DFT results

With BEEF-vdW, we obtain for tetragonal Cd4SSe2Te (P4/mmm) a formation energy of -0.43 eV/atom.